r2SCAN meta-GGA run on TaNbC2 (11-20) surface in #160, 9.3 Å thick layer finished: work function = 3.88 eV
r2SCAN meta-GGA run on Ba2Cu2Cd2S5 in #12 finished: electron effective mass = 0.27 electron masses
r2SCAN meta-GGA run on RaBi2O6 in #12 (remark: doubtful) finished: hole mass (harmonic mean over directions) = 1.853 m_e
optB88-vdW run on Hf5Ge3 in #193, tungsten dopant on a hafnium site (8-fold site), substituted fraction x = 1/20 finished: density of states within about 0.4 eV of the Fermi level = 0.504 states/eV per atom